Compound & Case & Theory & Remark & Result \\
\hline
WOCl4 adsorbed on Si-terminated tetragonal WSi2(112) & - & detailed balance with unit sticking on r2SCAN+rVV10//rev-vdW-DF2 & the same calculation in rev-vdW-DF2 missed its lab check on binding energies; some starts fell apart, so it may be short-lived & log10 k$_{des}$ (s⁻¹) at 200 °C -9.0; log10 k$_{des}$ (s⁻¹) at 300 °C -4.4; log10 k$_{des}$ (s⁻¹) at 400 °C -1.3 \\
B adatom overlayer on Ru(10$\bar{1}$1) & cell cross-section 0.93 nm^2 & rev-vdW-DF2 & lies above a mixture of thinner and denser layers in rev-vdW-DF2 & average formation energy per adsorbate at a coverage of 9.7 nm⁻², relative to gas-phase BH$_3$ and H$_2$ -1.67 eV \\
low-density amorphous InGaZnO$_4$ (4.75 g/cm³) & H atom (neighbours Ga at 1.62 Å (which has 3 O), In at 1.91 Å (4 O); nearest O at 2.76 and 2.76 Å) at an O vacancy holding one H (charge -1; as H on metal; the missing O was bonded to 2 In and 1 Ga; nearest metals Ga at 1.7 Å, In at 1.9 Å, Ga at 3.3 Å, Zn at 3.6 Å and In at 3.7 Å) & HSE06 on r2SCAN geometries & such values missed their lab check, which had only other elements; a learned potential made the glass; it may ionize in a larger cell; metals trap two of the electrons, and in HSE06 such forms are almost never as stable as charge +1 & quadrupolar coupling C_Q(²H) 0.101 MHz; quadrupole asymmetry parameter η 0.07 \\
CH$_3$-functionalized a-SiO$_2$ with 4.1 Si-CH$_3$ sites per nm² & C atom (in C2H4; bonded to 2 H and C, and to C of the surface) of reacted C2H4 (turned into C3H7 (with CH3 from the slab, on Si)), at a coverage of 0.69/nm² & PBEsol ΔSCF on r2SCAN+rVV10 geometries & its lab check passed, but had no case like this; one small patch, and a learned potential made the glass; other products may be lower & C 1s binding energy (referenced to the vacuum level of the adsorbate-free surface, calibrated to one measured line) 289.83 eV \\
Σ7 (111) twist grain boundary in fluorite NiSi2 & - & LAK + Landauer transport & the same calculation in r2SCAN missed its lab check on pure metals' clean boundaries & specific resistance (resistance × area) 4.10 fΩ m²; ⟨R⟩, average electron reflection probability 69.3 %; area-normalised Landauer conductance, G/A 0.1691 ×10¹⁵ S/m² \\
aqueous conversion of [Hg(OH)2(H2O)] (T-shaped, singlet) to [Hg(OH)2] (linear, singlet) & liquid water as the balancing species & ωB97M-V/SMD//B3LYP-D4 with no outer waters & not checked against measurements & Gibbs energy change under standard-state conditions at 25 °C -8.5 kJ/mol \\
hydroxylated α-Al2O3(0001), with 15.3 bridging OH per nm² & band of the bend of CH bonded to two C (the 6th highest in wavenumber of 7 such; one mode per cell) at the reacting site after the step O-H* + Hf(MeCp)2Me(OMe) → O-Hf(MeCp)2(OMe)* + CH4, 1.4 nm² cell & rev-vdW-DF2 & such values missed their lab check in r2SCAN+rVV10; the product may have lower forms & harmonic frequency 782 1/cm \\
unsupported (101) nanosheet comprising 5 cationic layers of orthorhombic Pbcn-ZrO$_2$ & indices defined for lattice constants 5.0, 5.6, 5.2 Å, nothing adsorbed & r2SCAN+rVV10 & not checked against measurements & ΔE$_{bulk}$ of the parent phase relative to the m-phase (P21/c) 142.5 meV per cation \\
bare (110) face of tungsten & reaction SiH(NMe2)3 → SiH(NMe2)2* + NMe2* (SiH(NMe2)3 = tris(dimethylamino)silane), simulation cell cross-section 1.13 nm² & RPBE//r2SCAN+rVV10 & r2SCAN+rVV10 missed its lab check on barriers & E$_{TS}$ − E$_{IS}$, with the adsorbed state as initial state (IS) 0.16 eV; transition-state energy relative to the separated reactants 0.86 eV \\
m-ZrO$_2$(010) with TiN(001) top and bottom electrodes and 5.5 additional O atoms per nm² & N atom (bonded to 1 N at 1.37 Å and 3 Ti at 2.06 to 2.08 Å; bonded to the added N; in the electrode's outer plane) at interstitial N (0.7 Å outside the electrode's outer plane) in a stack & PBEsol ΔSCF on r2SCAN geometries & atoms' shifts narrowly missed their lab check; one small model of the interface; includes a wider rearrangement of the stack & N 1s core-level binding energy referenced to E$_F$ and calibrated against one experimental peak 397.56 eV; N 1s BE shift vs. the mean BE inside the defect-free electrode 0.16 eV; initial-state component of the N 1s binding-energy shift, referenced to the average peak position inside the electrode in the defect-free structure -0.01 eV; contribution of final-state effects to the nitrogen 1s XPS shift from the mean peak position inside the electrode of the defect-free system 0.17 eV \\
gaseous Al(CH3CH(CH2)CH3)F2 & N$_2$ bath gas at 100 Pa, reactant at 10 Pa & unimolecular rate theory on CCSD(T)//PBE0-D3(BJ) & the same calculation in ωB97M-V missed its lab check on main-group rates; faster routes may be missing & base-10 logarithm of the total one-step unimolecular dissociation rate in s⁻¹ at 100 °C -9.7; base-10 logarithm of the total one-step unimolecular dissociation rate in s⁻¹ at 200 °C -4.8; base-10 logarithm of the total one-step unimolecular dissociation rate in s⁻¹ at 300 °C -1.6; base-10 logarithm of the total one-step unimolecular dissociation rate in s⁻¹ at 400 °C 0.7; thermal decomposition temperature, defined by k = 0.01 s⁻¹ for total one-step unimolecular decomposition 285 °C \\
B(OEt)3 adsorbed on bare Cu(111) & undissociated, 0.67 molecules/nm² & vdW-DF2 & the same calculation in r2SCAN+rVV10 missed its lab check & binding energy to the surface (negative if bound) -0.73 eV \\